Calculations on a free-standing 0.44 nm thick (100) film of CoSi2 (Fm-3m) (3 atomic layers, both faces Si-terminated, 300 K, current along [011]) with r2SCAN meta-GGA (remark: not checked against measurements) yield a conductance per unit width in the ballistic limit of 7.59 G₀/nm, a ballistic conductance per unit area of 1.33 ×10¹⁵ S/m², a ballistic conductance per unit area normalised by its bulk value of 1.66 and a conductivity relative to bulk at the same constant relaxation time of 1.78. With r2SCAN meta-GGA, we obtain for a freestanding (100) thin film (t = 0.96 nm) of iridium (Ir) (Fm-3m, no. 225) (5-atomic-layer film with current flowing along [011] at 300 K) (remark: not checked against measurements) a ballistic-limit G/W (chemical potential shift Δμ = -0.2 eV) of 21.2 G₀/nm, a ballistic-limit G/W (chemical potential shift Δμ = -0.1 eV) of 21.0 G₀/nm, a ballistic-limit G/W (chemical potential shift Δμ = +0.1 eV) of 20.8 G₀/nm and a ballistic-limit G/W (chemical potential shift Δμ = +0.2 eV) of 21.2 G₀/nm. Calculations on a freestanding (001) thin film (t = 0.78 nm) of moly disilicide (MoSi2) (I4/mmm, no. 139) (6 atomic planes, both sides ending in Si 1.29 Å above the adjacent Mo plane as cut, ordered O overlayer adsorbed on the upper side at 9.7 atoms nm⁻², current in the [110] direction at 300 K) with r2SCAN meta-GGA (remark: not checked against measurements; partly reconstructed from the ideal cut) yield a ballistic-limit G/W (chemical potential shift Δμ = -0.2 eV) of 4.34 G₀/nm, a ballistic-limit G/W (chemical potential shift Δμ = -0.1 eV) of 3.46 G₀/nm, a ballistic-limit G/W (chemical potential shift Δμ = +0.1 eV) of 2.94 G₀/nm and a ballistic-limit G/W (chemical potential shift Δμ = +0.2 eV) of 3.75 G₀/nm. With PBEsol on rescaled r²SCAN geometries, we obtain for a free-standing 3.07 nm thick (100) film of NiSi (Pnma) (48 atomic layers, both faces Si-terminated and cut 0.87 Å above the next Ni layer, 300 K, current along [010]) (remark: not checked against measurements) a conductance per unit width in the ballistic limit of 20.0 G₀/nm, a ballistic conductance per unit area of 0.505 ×10¹⁵ S/m², a ballistic conductance per unit area normalised by its bulk value of 0.875 and a conductivity relative to bulk at the same constant relaxation time of 0.621. Calculations on a freestanding (110) thin film (t = 0.43 nm) of scandium trialuminide (Al3Sc) (Pm-3m, no. 221) (3 atomic layers, Al-terminated on both sides, T = 300 K, transport along [001]) with r2SCAN meta-GGA (remark: not checked against measurements; magnetic here, unlike the bulk, perhaps spuriously; functionals differ widely on its moments) yield a conductance per unit width in the ballistic limit of 4.00 G₀/nm, a ballistic conductance per unit area of 0.715 ×10¹⁵ S/m², a ballistic conductance per unit area normalised by its bulk value of 1.23, a conductivity relative to bulk at the same constant relaxation time of 1.05 and a majority-spin fraction of the ballistic conductance of 52 %. With r2SCAN meta-GGA, we obtain for a freestanding (110) thin film (t = 0.63 nm) of ruthenium monoaluminide (RuAl) (Pm-3m, no. 221) (3-atomic-layer slab, ordered Cl adsorption on the top side at a coverage of 7.9 × 10¹⁴ atoms/cm², conduction along [001] at 300 K) (remark: not checked against measurements; magnetic here, unlike the bulk, perhaps spuriously; functionals differ widely on its moments; the adsorbed atoms are so close that they probably repel and overlap) a conductance per unit width in the ballistic limit of 7.11 G₀/nm, a ballistic conductance per unit area of 0.871 ×10¹⁵ S/m², a ballistic conductance per unit area normalised by its bulk value of 0.687, a conductivity relative to bulk at the same constant relaxation time of 0.575, a majority-spin fraction of the ballistic conductance of 51 % and a ballistic conductance normalized to the clean-film value in the same crystallographic direction of 0.850. With r²SCAN on rescaled PBEsol geometries, we obtain for a free-standing 0.69 nm thick (110) film of Pt (Fm-3m) (5 atomic layers, 300 K, current along [001]) (remark: not checked against measurements) a conductance per unit width in the ballistic limit of 16.1 G₀/nm, a ballistic conductance per unit area of 1.79 ×10¹⁵ S/m², a ballistic conductance per unit area normalised by its bulk value of 0.865 and a conductivity relative to bulk at the same constant relaxation time of 0.663. With RPBE on rescaled r²SCAN geometries, we obtain for a freestanding (0001) thin film (t = 1.75 nm) of molybdenum monophosphide (MoP) (P-6m2, no. 187) (11 atomic planes, Mo termination on each side, ordered F adsorption on the top surface at 5.5 atoms nm⁻², [1-100] transport at 300 K) (remark: not checked against measurements) a conductance per unit width in the ballistic limit of 13.6 G₀/nm, a ballistic conductance per unit area of 0.600 ×10¹⁵ S/m², a ballistic conductance per unit area normalised by its bulk value of 1.01, a conductivity relative to bulk at the same constant relaxation time of 0.610 and a ballistic conductance normalized to the clean-film value in the same crystallographic direction of 0.992. With RPBE on rescaled r²SCAN geometries, we obtain for a freestanding (110) thin film (t = 1.82 nm) of nickel monoaluminide (NiAl) (Pm-3m, no. 221) (9-atomic-layer slab, ordered N adsorption on the top side at a coverage of 8.6 × 10¹⁴ atoms/cm², conduction along [1-10] at 300 K) (remark: not checked against measurements) a ballistic-limit G/W (chemical potential shift Δμ = -0.2 eV) of 13.8 G₀/nm, a ballistic-limit G/W (chemical potential shift Δμ = -0.1 eV) of 13.4 G₀/nm, a ballistic-limit G/W (chemical potential shift Δμ = +0.1 eV) of 13.5 G₀/nm and a ballistic-limit G/W (chemical potential shift Δμ = +0.2 eV) of 13.3 G₀/nm. With r2SCAN meta-GGA, we obtain for a freestanding (100) thin film (t = 2.28 nm) of metallic rhodium (Rh) (Fm-3m, no. 225) (12-atomic-layer film with current flowing along [001] at 300 K) (remark: not checked against measurements) a conductance per unit width in the ballistic limit of 54.8 G₀/nm, a ballistic conductance per unit area of 1.86 ×10¹⁵ S/m², a ballistic conductance per unit area normalised by its bulk value of 0.782 and a conductivity relative to bulk at the same constant relaxation time of 0.605. Calculations on a freestanding (110) thin film (t = 2.9 nm) of molybdenum (Mo) (Im-3m, no. 229) (13-atomic-layer slab, ordered H adsorption on the top side at a coverage of 7.1 × 10¹⁴ atoms/cm², conduction along [1-1-1] at 300 K) with PBEsol on rescaled r²SCAN geometries (remark: not checked against measurements) yield a conductance per unit width in the ballistic limit of 44.3 G₀/nm, a ballistic conductance per unit area of 1.19 ×10¹⁵ S/m², a ballistic conductance per unit area normalised by its bulk value of 0.923, a conductivity relative to bulk at the same constant relaxation time of 0.741 and a ballistic conductance normalized to the clean-film value in the same crystallographic direction of 0.900. Calculations on a freestanding (001) thin film (t = 1.18 nm) of niobium monoarsenide (NbAs) (I4_1md, no. 109) (8 atomic planes, different top and bottom terminations (top: Nb), ordered array of 8.3 Cl adatoms per nm² on the upper surface, at 300 K, current flow in the poorer-conducting in-plane ⟨100⟩ direction) with PBEsol + non-self-consistent spin-orbit coupling on rescaled r²SCAN geometries (remark: not checked against measurements) yield a ballistic-limit G/W (chemical potential shift Δμ = -0.2 eV) of 4.97 G₀/nm, a ballistic-limit G/W (chemical potential shift Δμ = -0.1 eV) of 4.32 G₀/nm, a ballistic-limit G/W (chemical potential shift Δμ = +0.1 eV) of 3.23 G₀/nm and a ballistic-limit G/W (chemical potential shift Δμ = +0.2 eV) of 2.02 G₀/nm.